Calculated properties

Calculations on the H-O pair (interstitial H and interstitial O) in Mo (space group Im-3m) (108-site supercell, 2.38 Å apart, sharing 1 host neighbour, H beside 4 Mo, O beside 4 Mo) with PBEsol on rescaled r²SCAN geometries (remark: not checked against measurements) yield a binding energy (positive if they attract) of 0.207 eV.
With PBEsol on rescaled r²SCAN geometries, we obtain for the interstitial-substitutional O-P pair (P on the Ru site) in Ru (space group P6₃/mmc, no. 194) (96-atom host supercell, defects separated by 3.31 Å, no host atom adjacent to both, 4 ruthenium atoms next to the oxygen) (remark: not checked against measurements) a binding energy (positive if they attract) of 0.024 eV.
Calculations on one P atom on free-standing monolayer 1H-WS2 with two S vacancies, one in each face and as close as they can be with HSE06-D3(BJ) on r²SCAN+rVV10 geometries (remark: barely checked against measurements) yield a binding energy (at its deepest site, against the free atom, positive if bound) of 5.00 eV and an energy relative to an adatom on the pristine sheet (at its deepest site) of -4.32 eV.
With RPBE on rescaled r²SCAN geometries, we obtain for the Cu-O pair (Cu on Al's site and interstitial O) in Al (space group Fm-3m) (108-site supercell, 2.17 Å apart, sharing no host neighbours, O beside 3 Al) (remark: not checked against measurements) a binding energy (positive if they attract) of -0.278 eV.